First-principles data

Ir2 La3 Pt1 Sn3(10-10) [P-62m, No. 189], 19.4 Å thick film / r2SCAN+SOC / work function: 2.77 eV
Mg6S5Te [C222] / HSE / volume: 24.3 Å³/atom